{"compound": "HfGe2 (hafnium digermanide)", "space_group": "P6_222, #180", "system": "(0001) face, 11.6 Å thick", "method": "r2SCAN+SOC", "remark": "doubtful: it includes the strain energy of another functional's geometry", "surface energy [J/m2]": 1.68}